First-principles data

We ran optB88-vdW//rev-vdW-DF2 on *MoO2Br2 → *MoO2Br + *Br on CO*-precovered Mo(110), 10.7 CO* nm⁻² (slab area 1.12 × 10⁻¹⁴ cm² per cell) (remark: the same calculation in rev-vdW-DF2 missed its lab check on clean surfaces' barriers; it may split as it lands; the saddle has no imaginary mode on a rigid slab) and found that its activation barrier relative to the adsorbed reactant is 0.53 eV.
We ran r²SCAN+rVV10 on the etch step (*N)SiF3 + H2O(g) → *NH + SiF3(OH)(g) (H2O breaking the last Si-N back bond; once the site has reacted with 2 HF; the site also has a dative bond to *NH2) on β-Si3N4(10-10) with surface group densities of 4.5 nm⁻² for NH2 and 4.5 nm⁻² for NH (simulation box with 1.32 nm² in-plane area) (remark: not checked against measurements; the by-product is still bonded) and found that its reaction energy ΔEr (free reactants to adsorbed products, desorption excluded) is -1.15 eV and its desorption energy of the gas-phase product is 1.09 eV.
We ran DFT-r2SCAN on an O atom (bonded to 3 Ga; 2.46 Å from the defect) at an O vacancy with one H 3.0 Å away (charge +1; as H on metal; the missing O was bonded to 2 In and 2 Ga; the metals nearest to the vacant site are In at 2.2 Å, Ga at 2.4 Å, Ga at 2.4 Å, In at 2.8 Å and Ga at 3.4 Å) in amorphous In-Ga oxide (In:Ga = 1:1) (remark: not checked against measurements; a learned potential made the glass; without the cell's charged background, about 0.2 eV higher per unit of positive charge; with the core hole its sign may differ) and found that its initial-state O 1s core-level binding energy shift relative to the O average in the defect-free film is 0.07 eV and its initial-state O 1s core-level binding energy shift relative to the same atom in the defect-free structure is -0.01 eV.
We ran DFT-HSE06 on Si_Al in alpha-aluminium oxide (M_tot = 1 μ_B at q = 0, M_tot = 0 μ_B at q = -1, metastable state at q = 0) (remark: it has rearranged away from the named sites; one charge is never the lowest (negative U); such values missed their lab check) and found that its free-to-bound emission linewidth at 0 K (hole capture in charge state -1) is 0.86 eV.
We ran HSE06 on r²SCAN+rVV10 geometries on rhombohedrally stacked bilayer MoSi2N4 (AbBcBbA–BcCaCcB) (under a normal load of 4 GPa, stacking sequence read from the bottom, uppercase = anion) (remark: not checked against measurements) and found that its valence-band maximum (VBM) at Γ vs. vacuum above the slab is -5.525 eV, its VBM weight on layer 1 from the bottom is 95 %, its VBM weight on layer 2 from the bottom is 5 %, its E_CBM(K) − E_vac (top side) is -3.455 eV, its proportion of the conduction-band-edge state localised in layer 1 from the bottom is 0.00 % and its proportion of the conduction-band-edge state localised in layer 2 from the bottom is 100 %.
We ran RPBE on r²SCAN geometries on interstitial Ir in Ta in P42/mnm (remark: not checked against measurements) and found that its heat of solution of Ir from bulk iridium is 1.54 eV.
When Nb on Hf's site next to Sn on Hf's site in monoclinic HfO2 in P21/c (charge 0, spin 1/2, about C1 symmetry, nucleus: Hf with 7 O at 2.03 to 2.25 Å, 3.28 Å from the atom with the most spin) is calculated with DD-PBE0 on HSE06 geometries (remark: hardly checked against measurements for such a metal; the isotropic part lacks core polarization), the ¹⁷⁷Hf Fermi contact hyperfine interaction is 6.76 MHz and the ¹⁷⁷Hf anisotropic hyperfine parameter b (A∥ = a + 2b) is 0.31 MHz.
We ran DFT-r2SCAN on Be on Ti's site in amorphous Ru50Ti50 (mean over sites) (remark: this method missed its lab check; a learned potential made the glass; only 1 site gave a value; sites were chosen for an easy hop of the host's atom) and found that its excess activation energy of vacancy-mediated hopping over Ti's own (hop barrier difference less vacancy binding) is -0.31 eV.
We ran ωB97M-V/C-PCM//B3LYP-D4 on the aqueous cleavage of the Ti-N bond of Ti(OH)3-NH2 (a cluster model of the oxidised surface of a nitride of Ti) by H2O2 (keeping its O-O bond) (3 further explicit waters, etchant at 1 mol/L, a path on which the metal first binds the new group) (remark: this method missed its lab check; in ωB97M-V/SMD it lies below a neighboring minimum, so is no barrier from that side; includes the metal's uptake of water; the metal may hold too few waters) and found that its ΔG(separated reactants → H-transfer TS3) at 25 °C is -23.5 kJ mol⁻¹.
We ran DFT-HSE06 on N_O-Ga_Zr in monoclinic zirconium oxide (charge +3, spin 1/2, on the O site with 3 Zr at a mean 2.09 Å, about C1 symmetry, nucleus: Zr with 6 O at 2.00 to 2.29 Å and 1 N at 2.79 Å, 2.79 Å from the atom with the most spin) (remark: the isotropic part is numerically unsure by about 3 MHz; the isotropic part lacks core polarization) and found that its A(⁹¹Zr) principal value (smallest in magnitude) is 2.69 MHz, its intermediate-magnitude principal value of the ⁹¹Zr hyperfine tensor is 8.44 MHz and its largest-magnitude principal value of the ⁹¹Zr hyperfine tensor is 9.64 MHz.
When Vac_Al-C_N in w-aluminum nitride (net magnetization 1 μB (q = -1), 0 μB (q = -2)) is calculated with DFT-HSE06 (remark: one charge is never the lowest (negative U); from an extrapolated curve; such barriers missed their lab check, and real ones can be far lower), the hole capture barrier Eb (classical, CCD, initial charge state q = -2) is 2.05 eV.
When an O atom (bonded to 1 Ga and 3 Zn at 1.90 to 2.32 Å) in amorphous phase of In-Ga-Zn-O with 2:1:1 cation stoichiometry (non-defective cell, melt-quench realization 8) is calculated with DFT-r2SCAN (remark: such values missed their lab check; a learned potential made the glass), the NQCC C_Q for ¹⁷O is 2.11 MHz and the EFG asymmetry parameter η is 0.83.
We ran optB88-vdW//rev-vdW-DF2 on the elementary step Si3H8* → SiH3SiH2SiH2* + H* on the Si-precovered (15.8 per nm²) Si-terminated PtSi(011) surface, axes b < a < c (slab area 1.58 × 10⁻¹⁴ cm² per cell) (remark: the same calculation in rev-vdW-DF2 missed its lab check on clean surfaces' barriers; the search may have missed a lower arrangement of the layer) and found that its activation barrier relative to the adsorbed reactant is 0.78 eV and its energy of the activated complex relative to the reactant in the gas phase is 0.12 eV.
We ran LAK on r²SCAN geometries on a Zn atom (bonded to 3 O; 3.94 Å from the defect) at an O vacancy (charge +2; the missing O was bonded to 3 In; nearest metals In at 2.1 Å, In at 2.2 Å, In at 2.4 Å, Ga at 3.2 Å and In at 3.3 Å) in am-InGaZnO4 (remark: such values missed their lab check; a learned potential made the glass) and found that its ⁶⁷Zn NMR quadrupolar coupling parameter C_Q is 53.7 MHz.
When a Si vacancy near the interface of SiO2 on Si(001) (model 3) (4.9 Å into the Si from interface 1, at a site bonded to 4 Si) is calculated with TASK (remark: one site in one model; one charge is only metastable; the same calculation in HSE06 missed its lab check), the (+2/+1) charge transition level above the Si VBM is -0.42 eV.
We ran HSE06 on r²SCAN geometries on an O atom (bonded to 4 Zn; 2.91 Å from the defect) at an O vacancy with one H 2.5 Å away (charge -1; as H on metal; the missing O was bonded to 2 In and 2 Zn; the metals nearest to the vacant site are In at 1.6 Å, In at 1.9 Å, In at 2.5 Å, Zn at 2.5 Å and Zn at 2.8 Å) in amorphous phase of In-Ga-Zn-O with 5:1:6 cation stoichiometry (remark: such values missed their lab check; a learned potential made the glass; it may ionize in a larger cell; metals trap two of the electrons, and in HSE06 such forms are almost never as stable as charge +1; includes a lasting rearrangement of the glass) and found that its NQCC C_Q for ¹⁷O is -1.27 MHz.
We ran r²SCAN with HSE06 band edges + a polaron self-interaction correction on Ba on Zn's site in MgZnO2 in Pmc21 (an ordered alloy) and found that its ZPL energy for electron capture by the +1 charge state is 3.23 eV, its lattice relaxation energy for electron capture by the +1 charge state is 0.81 eV, its mean phonon energy ħω for electron capture at q = +1 is 52 meV, its lower limit on the Huang–Rhys factor for electron capture by a center of charge +1 is 15.5, its classical CC-diagram barrier to nonradiative electron trapping by a defect of charge +1 is 1.83 eV and its emission bandwidth at 300 K for electron capture by a center of charge +1 is 0.55 eV.
We ran optB86b-vdW on r²SCAN geometries on Mo on Nb's site in Nb4N3 in I4/mmm (the lowest of the inequivalent sites) (remark: not checked against measurements) and found that its solution energy of Mo relative to bulk Mo and bulk Nb is 1.03 eV.
When the protonolysis reaction TaH(CH3)2Cl2(g) + H2(g) → TaH2(CH3)Cl2(g) + CH4(g) is calculated with transition-state theory with Eckart tunneling on ωB97M-V//ωB97X-D3(BJ) (remark: this method missed its lab check on rates), the base-10 logarithm of the limiting high-pressure rate constant k∞ in cm³ molecule⁻¹ s⁻¹ at 100 °C is -25.8, the base-10 logarithm of the limiting high-pressure rate constant k∞ in cm³ molecule⁻¹ s⁻¹ at 200 °C is -23.0, the base-10 logarithm of the limiting high-pressure rate constant k∞ in cm³ molecule⁻¹ s⁻¹ at 300 °C is -21.1 and the base-10 logarithm of the limiting high-pressure rate constant k∞ in cm³ molecule⁻¹ s⁻¹ at 400 °C is -19.8.
When Mg_i in zinc-blende indium(III) arsenide in No. 216 (charge state +2) is calculated with DFT-HSE06, the on-site IFC of Mg (isotropic) is 5.2 eV/Å².
When W on Hf's site next to a vacancy of Zr in HfZrO4 in Pc (polar orthorhombic phase, Hf and Zr in alternate (001) planes, charge -3, spin 1/2, about C1 symmetry, nucleus: O with 1 W at 2.06 Å, 1 Hf at 2.07 Å and 1 Zr at 2.16 Å, 2.06 Å from the atom with the most spin) is calculated with r²SCAN on HSE06 geometries, the nuclear quadrupole coupling constant of ¹⁷O is 2.66 MHz and the local spin population from Voronoi analysis is 0.045 electrons.
We ran r²SCAN on HSE06 geometries on Li_i-Li_Ga in wurtzite gallium(III) nitride in No. 186 (charge +1, spin 1, about Cs symmetry, nucleus: Li with 3 N at 1.96 to 2.04 Å, 1 Li at 2.09 Å and 4 Ga at 2.43 to 2.63 Å, part of the defect, 1.96 Å from the atom with the most spin) and found that its a_iso(⁷Li) is 2.43 MHz, its anisotropic ⁷Li hyperfine constant b (A∥ = a + 2b) is 1.72 MHz, its CQ(⁷Li) is -0.26 MHz and its local spin population from Voronoi analysis is 0.024 electrons.
When the dissociation of adsorbed Hf(CH3)2 to adsorbed Hf(CH3) and CH3 on Si-terminated HfSi(210) (lattice constants b < c < a) is calculated with RPBE//rev-vdW-DF2 (remark: this method puts whole depositions too far uphill), the reaction energy relative to isolated adsorbed species, without coadsorbate interactions is 1.17 eV.
We ran DFT-r2SCAN on a Si dangling bond with three Si back-bonds in the near-interface region of Si(001) covered by HfSiO4 (0.6 Å into the Si from interface 1, the upper (001) face of Si against HfSiO4, total charge 0, reaction: Si-H → bare Si + H on a nearby anion) (remark: one path at one site in one model; the end is hardly a minimum; only H's modes are counted; the same calculation in HSE06 missed its lab check) and found that its change in forward barrier height due to zero-point energy, for hydrogen is -0.077 eV, its zero-point energy correction to the forward activation energy, with deuterium is -0.054 eV, its ΔE_ZPE,rev (H) is -0.119 eV, its zero-point energy correction to the reverse barrier for deuterium is -0.084 eV, its change in reaction energy due to zero-point energy, for hydrogen is 0.042 eV and its ZPE correction to the reaction energy (D) is 0.030 eV.